Computed values

DFT (r2SCAN) gives RuCoNiAl3 (P4mm) (-2% (001) biaxial strain) a D(E) averaged from about 0.2 eV below to about 0.2 eV above EF of 0.342 states/eV per atom, a direction-averaged ωp of 4.136 eV, an ab-plane unscreened plasma frequency of 4.428 eV, a product of resistivity and electron mean free path, averaged over directions of 16.02 10⁻¹⁶ Ω m², a product of resistivity and electron mean free path in the ab plane of 13.40 10⁻¹⁶ Ω m² and a ρ0λ along c of 26.34 10⁻¹⁶ Ω m².

PET-MAD-S 1.6 (machine-learned potential) gives Sc4Zn3Ga (R-3m) a heat of formation of -0.5 eV per atom.

SCAN gives PtTe3 (P4/mmm) a V/N of 25 Å³/atom.

rSCAN predicts that Mg3Sc4Al (P4/mmm) has a calculated bandgap of 0.0 eV.

DFT-PBEsol predicts that BeZnTe2 (Pmn21) has a bulk modulus of 55 GPa.

hybrid DFT (HSE06) predicts that Ta2CoIr3 (R-3m) has a D(E) averaged from about 0.2 eV below to about 0.2 eV above EF of 0.940 states/eV per atom.

SevenNet-0 (machine-learned potential) predicts that RuCu3 (Pm-3m) has a G_Hill of 50.13 GPa, a Young's modulus (Voigt–Reuss–Hill average) of 137.4 GPa, a single-crystal elastic constant C11 of 214.1 GPa, a single-crystal elastic constant C12 of 158.1 GPa, a single-crystal elastic constant C44 of 73.99 GPa and a Poisson's ratio from the Hill-averaged bulk and shear moduli of 0.370.

revTPSS predicts that Na2ScSbSe4 (P2/m) (remark: doubtful: it includes the strain energy of another functional's geometry) has a heat of formation of -1.2 eV per atom.

hybrid DFT (HSE06) predicts that β-molybdenum monoboride (Cmcm) (+2.4% (100) biaxial strain) has a calculated bandgap of 0.0 eV. In the lab, unstrained MoB (β, Cmcm) shows a band gap of 0 eV (metallic, no gap).

DFT (r2SCAN) predicts that B4PAsSb2 (Pmm2) has a V/N of 15 Å³/atom.

r2SCAN+rVV10 gives KYIn2Cl6 (R3) (remark: doubtful: it relaxed to a cell whose proportions differ from the given one's by over 8%) a heat of formation of -1.9 eV per atom.

DFT-PBEsol predicts that SrIn4Bi2 (C2/m) (remark: without LO-TO splitting) has a highest phonon wavenumber at q = 0 (without LO–TO splitting) of 125 cm⁻¹.